Calculated properties

When the recoil ejection of H from the surface of rearranged form of α-cristobalite SiO2(101) with NH2 (kick along the outward normal to the H atom, which has 1 H-N bond to the surface and is outermost, 1.63 nm² cell at 0 K) is calculated with r2SCAN molecular dynamics (remark: not checked against measurements), the recoil ejection threshold is 5.33 eV and the recoil threshold energy normalised by the frozen-atom removal energy is 1.04. We ran r2SCAN molecular dynamics on the recoil ejection of H from the surface of Si(100)-(2×1), with one OH and one H on each dimer, and every OH on the same side of the row (kick along the outward normal to the H atom, which has 1 H-O bond to the surface and is outermost, 1.18 nm² cell at 0 K) (remark: this method missed its lab check on differences between elements' cohesive energies) and found that its recoil ejection threshold is 5.34 eV and its recoil threshold energy normalised by the frozen-atom removal energy is 1.16. When the recoil ejection of Cl from the surface of chlorinated monoclinic HfO2(-111), with 2.3 terminal Cl and 6.9 bridging Cl per nm² (kick 25° from the outward normal at a random open azimuth to the Cl atom, which has 1 Cl-Hf bond to the surface and is outermost, 1.31 nm² cell at 0 K) is calculated with r2SCAN molecular dynamics (remark: not checked against measurements; the fragment may still share charge with the slab where its flight was stopped), the recoil ejection threshold is 5.85 eV and the recoil threshold energy normalised by the frozen-atom removal energy is 1.11. When the recoil ejection of GeH2 from the surface of Si0.5Ge0.5(100)-(2×1), with one H on each dimer atom, then modified (added HCl: 0.8 per nm²) (kick along the outward normal to the group GeH2 as a whole, which has 1 Ge-Si and 1 Ge-Ge bonds to the surface and whose Ge lies 1.76 Å below the highest atom, 1.22 nm² cell at 0 K) is calculated with r2SCAN molecular dynamics (remark: not checked against measurements), the recoil ejection threshold is 5.28 eV and the recoil threshold energy normalised by the frozen-atom removal energy is 1.21. We ran r2SCAN molecular dynamics on the recoil ejection of Cu from the surface of clean Cu(111) surface after addition of 1.5 F/nm² (kick along the outward normal to the Cu atom, which has 9 Cu-Cu and 1 Cu-F bonds to the surface and lies 1.40 Å below the highest atom, 0.66 nm² cell at 0 K) (remark: this method missed its lab check on differences between elements' cohesive energies; may be off, as the trajectory didn't conserve energy well; it probably has to squeeze past another atom) and found that its recoil ejection threshold is 5.69 eV and its recoil threshold energy normalised by the frozen-atom removal energy is 1.24. We ran r2SCAN molecular dynamics on the recoil ejection of OH from the surface of β-Si₃N₄(0001) with OH and NH coverages of 6.0 and 6.0 nm⁻² (kick along the outward normal to the group OH as a whole, which has 1 O-Si bond to the surface and whose O is outermost, 1.50 nm² cell at 0 K) (remark: not checked against measurements; the threshold for a recoil of one of its atoms alone could be quite different) and found that its recoil ejection threshold is 6.83 eV and its recoil threshold energy normalised by the frozen-atom removal energy is 1.15. We ran r2SCAN molecular dynamics on the recoil ejection of N from the surface of bare (100)-oriented TiN surface (kick 50° from the outward normal at a random open azimuth to the N atom, which has 5 N-Ti bonds to the surface and is outermost, 0.71 nm² cell at 0 K) (remark: not checked against measurements; it probably has to squeeze past another atom) and found that its recoil ejection threshold is 12.0 eV and its recoil threshold energy normalised by the frozen-atom removal energy is 1.43.